DFT results

| Formula | Space group | Case | Method | Remark | Result |
|---|---|---|---|---|---|
| TaN(100) (cubic, clean, distorted) | - | C atom (in C3H10NSi; bonded to 3 H and Si; one of 2 alike) of reacted SiMe3(NHSiMe3) (split into C3H10NSi (on Ta) and C3H9Si (on Ta)), coverage 0.65 per nm² | r2SCAN ΔSCF on r2SCAN+rVV10 geometries | not checked against measurements; the thin slab distorts; the surface is metastable, as it has a lower form; the slab is probably too thin, so it may be 0.4 eV off; other products may be lower; the hole is probably overscreened in this small cell; a charge-transfer final state, so the main line may lie higher | core-level C 1s binding-energy shift (relative to C bonded to 3 H and Si in gaseous SiMe3(NHSiMe3), after adding the adsorbate-free surface's work function) -1.06 eV; final-state (screening) part of the C 1s shift (relative to C bonded to 3 H and Si in gaseous SiMe3(NHSiMe3), after adding the adsorbate-free surface's work function) -1.22 eV |
| the gas-phase reaction Mo(OH)4 → Mo(OH)3 + OH | - | - | a collision-limit estimate on r2SCAN-D4//PBE0-D3(BJ) | not checked against measurements | log10(k∞,max/s⁻¹) at 200 °C -22.0; log10(k∞,max/s⁻¹) at 300 °C -15.1; log10(k∞,max/s⁻¹) at 400 °C -10.2 |
| W5Si3 | I4/mcm | interstitial Si, Si-Si dumbbell on Si's site, oriented about ⟨001⟩ | PBEsol + dilute-defect thermodynamics | not checked against measurements | apparent activation energy of defect formation at 300 °C in the perfectly stoichiometric compound 5.29 eV; effective formation energy at 300 °C with 0.2 at.% excess Si 4.35 eV; effective formation energy at 300 °C with 0.2 at.% excess W 5.65 eV |
| amorphous In-Ga-O with In:Ga = 1:5 | - | O atom (bonded to 3 Ga; 3.85 Å from the defect) at interstitial H (charge -1; as a hydroxyl; nearest metals Ga at 2.3 Å, Ga at 2.4 Å, In at 2.6 Å, Ga at 2.8 Å and Ga at 3.0 Å) | r²SCAN | such values missed their lab check; a learned potential made the glass; metals trap two of the electrons, and in HSE06 such forms are almost never as stable as charge +1 | nuclear quadrupole coupling constant C_Q of ¹⁷O 4.93 MHz; η (EFG) 0.70 |